First-principles data

Formula, Symmetry, Case, experimental value, Method, Result
orthorhombic Ba3Sc(CO3)F7, Cmcm, -, -, HSE06, high-frequency dielectric constant ε_∞ 2.43; refractive index n 1.56; birefringence Δn 0.075; sub-bandgap reflectance 0.048; electronic contribution to the polarizability 17.8 Å³ per formula unit
orthorhombic Sr2LaTaN4, Pmn21, -, -, r²SCAN, Kurtz–Perry effective second-harmonic generation coefficient d_KP 9.02 pm/V; max. d_SHG (all polarizations parallel) 19.2 pm/V; Miller's rule coefficient Δ 0.112 pm/V
orthorhombic Mg2WO5, Cmcm, -, Mg2WO5 (monoclinic): density 5.6 g/cm³, r²SCAN, energy above hull (E_hull) 74 meV/atom; atomization energy per atom 5.86 eV per atom; theoretical density 5.42 g/cm3; formation energy per atom including spin-orbit coupling -2.654 eV per atom
monoclinic Ca2Pd3O8, C2/m, 600 K, -, r²SCAN, "grain-interior phonon thermal conductivity parallel to a at 100 nm grain size 3.7 W/(m·K); lattice thermal conductivity along the b axis within a single 100 nm grain 7.0 W/(m·K); single-grain lattice thermal conductivity κ_l (c axis, 100 nm grain) 6.9 W/(m·K)"